DFT results

triclinic C36H30Ge2O2 (space group P-1, No. 2) by r²SCAN+rVV10 -> EFG tensor eigenvalue Vzz for Ge 14.9 ×10²¹ V/m², asymmetry parameter η of the Ge EFG tensor 0.07, absolute value of the nuclear quadrupole coupling constant of germanium 70.4 MHz, highest Ge NQR frequency 11.7 MHz, EFG tensor eigenvalue Vzz for O 28.2 ×10²¹ V/m², asymmetry parameter η of the O EFG tensor 0.60
Hf2Ni2InBi (space group I-42d) by DFT-r2SCAN -> EFG tensor eigenvalue Vzz for Hf 7.70 ×10²¹ V/m², asymmetry parameter η of the Hf EFG tensor 0.99, absolute value of the nuclear quadrupole coupling constant of hafnium 627 MHz, highest Hf NQR frequency 120 MHz, EFG tensor eigenvalue Vzz for Ni -3.49 ×10²¹ V/m², asymmetry parameter η of the Ni EFG tensor 0.93
AgMnTe2 (space group Ibam) by r²SCAN+rVV10 -> EFG tensor eigenvalue Vzz for Te -6.25 ×10²¹ V/m², asymmetry parameter η of the Te EFG tensor 0.93
C7H5NO5 (space group P-1) by r²SCAN+rVV10 -> EFG tensor eigenvalue Vzz for N -2.35 ×10²¹ V/m², asymmetry parameter η of the N EFG tensor 0.15, absolute value of the nuclear quadrupole coupling constant of nitrogen 1.16 MHz, highest N NQR frequency 0.912 MHz
Tl3CeSb3Se8 (space group R-3m) by r²SCAN+rVV10 -> EFG tensor eigenvalue Vzz for Tl -7.24 ×10²¹ V/m², asymmetry parameter η of the Tl EFG tensor 0.19, EFG tensor eigenvalue Vzz for Sb 2.53 ×10²¹ V/m², asymmetry parameter η of the Sb EFG tensor 0.31, absolute value of the nuclear quadrupole coupling constant of antimony 33.2 MHz, highest Sb NQR frequency 9.79 MHz
FeSi-type PdAl by DFT-r2SCAN -> EFG tensor eigenvalue Vzz for Al -1.70 ×10²¹ V/m², asymmetry parameter η of the Al EFG tensor 0.00, absolute value of the nuclear quadrupole coupling constant of aluminum 6.02 MHz, highest Al NQR frequency 1.81 MHz
cubic intermetallic Sc3Al (space group Pm-3m, No. 221) by DFT-r2SCAN -> EFG tensor eigenvalue Vzz for Sc -0.79 ×10²¹ V/m², asymmetry parameter η of the Sc EFG tensor 0.00, absolute value of the nuclear quadrupole coupling constant of scandium 4.18 MHz, highest Sc NQR frequency 0.896 MHz, EFG tensor eigenvalue Vzz for Al 0.00 ×10²¹ V/m²
orthorhombic holmium manganese silicide HoMnSi (space group Pnma, No. 62) by DFT-r2SCAN -> EFG tensor eigenvalue Vzz for Mn 1.84 ×10²¹ V/m², asymmetry parameter η of the Mn EFG tensor 0.87, absolute value of the nuclear quadrupole coupling constant of manganese 14.7 MHz, highest Mn NQR frequency 3.97 MHz, EFG tensor eigenvalue Vzz for Si 1.81 ×10²¹ V/m², asymmetry parameter η of the Si EFG tensor 0.36
monoclinic RhSbTe (space group P21/c, No. 14) by DFT-r2SCAN -> EFG tensor eigenvalue Vzz for Rh -2.01 ×10²¹ V/m², asymmetry parameter η of the Rh EFG tensor 0.63, EFG tensor eigenvalue Vzz for Sb 30.0 ×10²¹ V/m², asymmetry parameter η of the Sb EFG tensor 0.06, absolute value of the nuclear quadrupole coupling constant of antimony 394 MHz, highest Sb NQR frequency 118 MHz
tetragonal intermetallic Hf3Rh4Zn (space group P4/mmm, No. 123) by DFT-r2SCAN -> EFG tensor eigenvalue Vzz for Rh 4.03 ×10²¹ V/m², asymmetry parameter η of the Rh EFG tensor 0.15, EFG tensor eigenvalue Vzz for Zn 0.49 ×10²¹ V/m², asymmetry parameter η of the Zn EFG tensor 0.00, absolute value of the nuclear quadrupole coupling constant of zinc 1.43 MHz, highest Zn NQR frequency 0.430 MHz
monoclinic plutonium titanium oxide PuTi2O6 (space group C2/m, No. 12) by r²SCAN+U -> EFG tensor eigenvalue Vzz for Ti -1.42 ×10²¹ V/m², asymmetry parameter η of the Ti EFG tensor 0.11, absolute value of the nuclear quadrupole coupling constant of titanium 8.48 MHz, highest Ti NQR frequency 1.82 MHz
La2Ni3RhP4 (space group P-4m2) by DFT-r2SCAN -> EFG tensor eigenvalue Vzz for La 1.32 ×10²¹ V/m², asymmetry parameter η of the La EFG tensor 0.57, absolute value of the nuclear quadrupole coupling constant of lanthanum 6.58 MHz, highest La NQR frequency 1.36 MHz, EFG tensor eigenvalue Vzz for Rh -4.70 ×10²¹ V/m², asymmetry parameter η of the Rh EFG tensor 0.00